DFT results

r²SCAN-D4//ωB97X-D3(BJ) predicts that the gas-phase dissociative ionization e⁻ + GaCl2(dmae) → GaCl2⁺ + dmae + 2 e⁻ (dmae: 2-dimethylaminoethoxo) (remark: not checked against measurements) has an Eth (thermochemical, 0 K) of 12.64 eV.